Calculated properties

Compound & Space group & System & Method & Remark & Heat of formation [eV/atom] & experiment \\
\hline
Ta4Ga2C & Pbam & - & HSE06 & doubtful: it includes the strain energy of another functional's geometry & -0.44 & - \\
ScAgTe₂O₈ & Cmmm, orthorhombic & - & MACE-MPA-0 (machine-learned potential) & - & -1.47 & - \\
Y₇Ni₂Te₂ & Imm2, orthorhombic & - & SOGGA & doubtful: it includes the strain energy of another functional's geometry & -0.67 & - \\
TiWNi₂Si₂ & P2₁/m, monoclinic & - & GAM & doubtful: it includes the strain energy of another functional's geometry & -0.86 & - \\
Y₅Nb₂O₁₂ & C2/m, monoclinic & - & MACE-MPA-0 (machine-learned potential) & - & -3.42 & - \\
CsRbNaYCl₆ & F4̄3m, cubic & - & SevenNet-0 (machine-learned potential) & - & -2.21 & - \\
Ba₂MgSn₆ & P3̄m1, trigonal & - & HSE06 & doubtful: it includes the strain energy of another functional's geometry & -0.45 & - \\
Cs₃H₂F & I4/mmm, tetragonal & - & rSCAN & doubtful: it includes the strain energy of another functional's geometry & -1.09 & - \\
PtSSe & Cm, monoclinic & - & LDA & doubtful: it includes the strain energy of another functional's geometry & -0.45 & - \\
platinous sulfide & P4₂/m, tetragonal & - & HSE06 & - & -0.59 & PtS (cooperite, P42/mmc): formation enthalpy -81.6 kJ/mol \\
ZrFeNi₂Pd₂ & Imm2, orthorhombic & - & r2SCAN & - & -0.25 & - \\
TaSn₃S₂Se₆ & P2/m, monoclinic & isolated sheet, number of layers: 1 & HSE06+D3(BJ) & doubtful: it includes the strain energy of another functional's geometry & -0.42 & - \\
Ta₂Nb₂V₃C₇ & R3̄m, rhombohedral & - & PBEsol & - & -0.56 & - \\
ordered inverse spinel dizinc titanate & - & - & LDA & doubtful: it includes the strain energy of another functional's geometry & -2.45 & formation enthalpy -1649.8 kJ/mol (tetragonal, 298 K) \\
blossite (copper divanadate) & - & - & r2SCAN & not the ground state & -1.88 & - \\
ZrNbMo2Cr4C4 & I4mm & - & LDA & doubtful: it includes the strain energy of another functional's geometry & -0.22 & - \\